DFT results

We ran r2SCAN on Zn4Mg in Cmcm and found that its plasma frequency is 7.12 eV, its rms Fermi velocity is 11.7 ×10⁵ m/s, its resistivity times mean free path is 11.9 ×10⁻¹⁶ Ω m², its lowest plasma frequency is 5.69 eV, its highest plasma frequency is 7.85 eV and its resistivity times mean free path along best axis is 10.2 ×10⁻¹⁶ Ω m².

We ran r2SCAN on NpPtK2O6 in I4/mmm and found that its plasma frequency is 1.30 eV, its rms Fermi velocity is 1.45 ×10⁵ m/s, its resistivity times mean free path is 56.0 ×10⁻¹⁶ Ω m², its lowest plasma frequency is 0.25 eV, its highest plasma frequency is 1.59 eV and its resistivity times mean free path along best axis is 38.8 ×10⁻¹⁶ Ω m².

We ran r2SCAN on Cu2YLa in Amm2 and found that its plasma frequency is 3.24 eV, its rms Fermi velocity is 3.54 ×10⁵ m/s, its resistivity times mean free path is 17.8 ×10⁻¹⁶ Ω m², its lowest plasma frequency is 2.82 eV, its highest plasma frequency is 3.56 eV and its resistivity times mean free path along best axis is 15.7 ×10⁻¹⁶ Ω m².

When Ba2CaCu4O8 in Cmmm is calculated with r2SCAN, the plasma frequency is 3.18 eV, the rms Fermi velocity is 4.77 ×10⁵ m/s, the resistivity times mean free path is 24.3 ×10⁻¹⁶ Ω m², the lowest plasma frequency is 0.61 eV, the highest plasma frequency is 4.53 eV and the resistivity times mean free path along best axis is 11.9 ×10⁻¹⁶ Ω m².

We ran r2SCAN on Mg13Ba in Fm-3c and found that its plasma frequency is 2.83 eV, its rms Fermi velocity is 4.83 ×10⁵ m/s and its resistivity times mean free path is 33.1 ×10⁻¹⁶ Ω m².

We ran r2SCAN on Ga9Pd2Lu3 in Immm and found that its plasma frequency is 2.88 eV, its rms Fermi velocity is 5.80 ×10⁵ m/s, its resistivity times mean free path is 37.6 ×10⁻¹⁶ Ω m², its lowest plasma frequency is 2.64 eV, its highest plasma frequency is 3.19 eV and its resistivity times mean free path along best axis is 31.9 ×10⁻¹⁶ Ω m².

We ran r2SCAN on Ni4Co2Zr in I4/mmm and found that its plasma frequency is 3.83 eV, its rms Fermi velocity is 2.83 ×10⁵ m/s, its resistivity times mean free path is 11.2 ×10⁻¹⁶ Ω m², its lowest plasma frequency is 3.81 eV, its highest plasma frequency is 3.88 eV and its resistivity times mean free path along best axis is 9.74 ×10⁻¹⁶ Ω m².

When Ni3MnMg2 in P63/mmc is calculated with r2SCAN, the plasma frequency is 3.88 eV, the rms Fermi velocity is 4.25 ×10⁵ m/s, the resistivity times mean free path is 15.2 ×10⁻¹⁶ Ω m², the lowest plasma frequency is 3.71 eV, the highest plasma frequency is 3.96 eV and the resistivity times mean free path along best axis is 15.1 ×10⁻¹⁶ Ω m².

When Pt3CuZn in C2/c is calculated with r2SCAN, the plasma frequency is 5.42 eV, the rms Fermi velocity is 6.29 ×10⁵ m/s, the resistivity times mean free path is 11.0 ×10⁻¹⁶ Ω m², the lowest plasma frequency is 4.06 eV, the highest plasma frequency is 6.47 eV and the resistivity times mean free path along best axis is 7.57 ×10⁻¹⁶ Ω m².

We ran r2SCAN on Zr2FeSb in P21/m and found that its plasma frequency is 1.93 eV, its rms Fermi velocity is 2.08 ×10⁵ m/s, its resistivity times mean free path is 30.4 ×10⁻¹⁶ Ω m², its lowest plasma frequency is 1.47 eV, its highest plasma frequency is 2.30 eV and its resistivity times mean free path along best axis is 21.5 ×10⁻¹⁶ Ω m².

When Sn3Sc7N2 in I4/mmm is calculated with r2SCAN, the plasma frequency is 2.30 eV, the rms Fermi velocity is 2.72 ×10⁵ m/s, the resistivity times mean free path is 26.0 ×10⁻¹⁶ Ω m², the lowest plasma frequency is 1.41 eV, the highest plasma frequency is 2.64 eV and the resistivity times mean free path along best axis is 19.8 ×10⁻¹⁶ Ω m².

When Al6Cu3Fe in P3m1 is calculated with r2SCAN, the plasma frequency is 3.50 eV, the rms Fermi velocity is 5.26 ×10⁵ m/s, the resistivity times mean free path is 23.0 ×10⁻¹⁶ Ω m², the lowest plasma frequency is 1.82 eV, the highest plasma frequency is 4.08 eV and the resistivity times mean free path along best axis is 17.3 ×10⁻¹⁶ Ω m².

We ran r2SCAN on CuIr2Mg3 in Cmmm and found that its plasma frequency is 5.24 eV, its rms Fermi velocity is 8.29 ×10⁵ m/s, its resistivity times mean free path is 15.8 ×10⁻¹⁶ Ω m², its lowest plasma frequency is 4.19 eV, its highest plasma frequency is 5.73 eV and its resistivity times mean free path along best axis is 13.2 ×10⁻¹⁶ Ω m².

When ZnCuP in R3m is calculated with r2SCAN, the plasma frequency is 1.42 eV, the rms Fermi velocity is 3.96 ×10⁵ m/s, the resistivity times mean free path is 103 ×10⁻¹⁶ Ω m², the lowest plasma frequency is 1.22 eV, the highest plasma frequency is 1.50 eV and the resistivity times mean free path along best axis is 88.9 ×10⁻¹⁶ Ω m².

We ran r2SCAN on Zn6Ag2Pd in P-62m and found that its plasma frequency is 7.47 eV, its rms Fermi velocity is 10.0 ×10⁵ m/s, its resistivity times mean free path is 9.88 ×10⁻¹⁶ Ω m², its lowest plasma frequency is 6.48 eV, its highest plasma frequency is 7.93 eV and its resistivity times mean free path along best axis is 9.66 ×10⁻¹⁶ Ω m².

We ran r2SCAN on Ga3CuPd12 in P4/mmm and found that its plasma frequency is 3.60 eV, its rms Fermi velocity is 2.96 ×10⁵ m/s, its resistivity times mean free path is 13.5 ×10⁻¹⁶ Ω m², its lowest plasma frequency is 3.21 eV, its highest plasma frequency is 3.78 eV and its resistivity times mean free path along best axis is 12.3 ×10⁻¹⁶ Ω m².

When Al19Co6 in C2/m is calculated with r2SCAN, the plasma frequency is 2.54 eV, the rms Fermi velocity is 3.59 ×10⁵ m/s, the resistivity times mean free path is 29.5 ×10⁻¹⁶ Ω m², the lowest plasma frequency is 1.95 eV, the highest plasma frequency is 3.28 eV and the resistivity times mean free path along best axis is 19.1 ×10⁻¹⁶ Ω m².

When Al4Cu8La in I4/mmm is calculated with r2SCAN, the plasma frequency is 4.46 eV, the rms Fermi velocity is 5.24 ×10⁵ m/s, the resistivity times mean free path is 14.0 ×10⁻¹⁶ Ω m², the lowest plasma frequency is 4.39 eV, the highest plasma frequency is 4.61 eV and the resistivity times mean free path along best axis is 12.3 ×10⁻¹⁶ Ω m².

When SnGaTi6 in Pm-3 is calculated with r2SCAN, the plasma frequency is 2.79 eV, the rms Fermi velocity is 2.45 ×10⁵ m/s, the resistivity times mean free path is 16.9 ×10⁻¹⁶ Ω m² and the spin polarisation of current is 22 %.

When In4ZnAu in P4/mmm is calculated with r2SCAN, the plasma frequency is 7.09 eV, the rms Fermi velocity is 11.5 ×10⁵ m/s, the resistivity times mean free path is 11.8 ×10⁻¹⁶ Ω m², the lowest plasma frequency is 7.02 eV, the highest plasma frequency is 7.13 eV and the resistivity times mean free path along best axis is 11.5 ×10⁻¹⁶ Ω m².

We ran r2SCAN on ZnHfGe in P4/nmm and found that its plasma frequency is 3.67 eV, its rms Fermi velocity is 4.59 ×10⁵ m/s, its resistivity times mean free path is 18.9 ×10⁻¹⁶ Ω m², its lowest plasma frequency is 3.15 eV, its highest plasma frequency is 4.53 eV and its resistivity times mean free path along best axis is 12.9 ×10⁻¹⁶ Ω m².

When Cr3S4-type Ti2FeS4 in C2/m is calculated with r2SCAN, the plasma frequency is 2.10 eV, the rms Fermi velocity is 2.70 ×10⁵ m/s, the resistivity times mean free path is 32.5 ×10⁻¹⁶ Ω m², the lowest plasma frequency is 1.55 eV, the highest plasma frequency is 2.44 eV and the resistivity times mean free path along best axis is 25.3 ×10⁻¹⁶ Ω m².

We ran r2SCAN on CaGa4 in I4/mmm and found that its plasma frequency is 4.99 eV, its rms Fermi velocity is 10.5 ×10⁵ m/s, its resistivity times mean free path is 22.0 ×10⁻¹⁶ Ω m², its lowest plasma frequency is 2.94 eV, its highest plasma frequency is 5.75 eV and its resistivity times mean free path along best axis is 17.2 ×10⁻¹⁶ Ω m².

We ran r2SCAN+rVV10 on C10H8Br4Cu2S8 in P21/c and found that its plasma frequency is 0.54 eV, its rms Fermi velocity is 1.09 ×10⁵ m/s, its resistivity times mean free path is 244 ×10⁻¹⁶ Ω m², its lowest plasma frequency is 0.33 eV, its highest plasma frequency is 0.78 eV and its resistivity times mean free path along best axis is 129 ×10⁻¹⁶ Ω m².

We ran r2SCAN on SnCuRhMn in F-43m and found that its plasma frequency is 6.28 eV, its rms Fermi velocity is 7.28 ×10⁵ m/s, its resistivity times mean free path is 9.47 ×10⁻¹⁶ Ω m² and its spin polarisation of current is 41 %.

We ran r2SCAN on CaPdZn11 in C2/m and found that its plasma frequency is 5.56 eV, its rms Fermi velocity is 7.38 ×10⁵ m/s, its resistivity times mean free path is 12.6 ×10⁻¹⁶ Ω m², its lowest plasma frequency is 5.11 eV, its highest plasma frequency is 6.17 eV and its resistivity times mean free path along best axis is 10.8 ×10⁻¹⁶ Ω m².

We ran r2SCAN on Rh2Fe3 in I4/mmm and found that its plasma frequency is 5.67 eV, its rms Fermi velocity is 4.70 ×10⁵ m/s, its resistivity times mean free path is 10.8 ×10⁻¹⁶ Ω m², its lowest plasma frequency is 5.48 eV, its highest plasma frequency is 6.05 eV and its resistivity times mean free path along best axis is 10.8 ×10⁻¹⁶ Ω m².

When Al6HfSc2 in P6/mmm is calculated with r2SCAN, the plasma frequency is 4.38 eV, the rms Fermi velocity is 6.54 ×10⁵ m/s, the resistivity times mean free path is 17.3 ×10⁻¹⁶ Ω m², the lowest plasma frequency is 3.01 eV, the highest plasma frequency is 6.27 eV and the resistivity times mean free path along best axis is 8.88 ×10⁻¹⁶ Ω m².

We ran r2SCAN on IrFe14Cr in Cmmm and found that its plasma frequency is 4.25 eV, its rms Fermi velocity is 4.16 ×10⁵ m/s, its resistivity times mean free path is 13.3 ×10⁻¹⁶ Ω m², its lowest plasma frequency is 4.13 eV, its highest plasma frequency is 4.47 eV and its resistivity times mean free path along best axis is 12.6 ×10⁻¹⁶ Ω m².

We ran r2SCAN on Os2Eu2Si2B in C2/m and found that its plasma frequency is 2.11 eV, its rms Fermi velocity is 1.86 ×10⁵ m/s, its resistivity times mean free path is 22.9 ×10⁻¹⁶ Ω m², its lowest plasma frequency is 1.58 eV, its highest plasma frequency is 2.63 eV and its resistivity times mean free path along best axis is 15.3 ×10⁻¹⁶ Ω m².

We ran r2SCAN+rVV10 on AlBa4P4 in P42/nmc and found that its plasma frequency is 1.41 eV, its rms Fermi velocity is 1.74 ×10⁵ m/s, its resistivity times mean free path is 46.1 ×10⁻¹⁶ Ω m², its lowest plasma frequency is 1.38 eV, its highest plasma frequency is 1.43 eV and its resistivity times mean free path along best axis is 45.6 ×10⁻¹⁶ Ω m².

When Sr2Ag2Zn15 in R-3m is calculated with r2SCAN, the plasma frequency is 4.93 eV, the rms Fermi velocity is 6.87 ×10⁵ m/s, the resistivity times mean free path is 15.1 ×10⁻¹⁶ Ω m², the lowest plasma frequency is 4.35 eV, the highest plasma frequency is 5.92 eV and the resistivity times mean free path along best axis is 11.1 ×10⁻¹⁶ Ω m².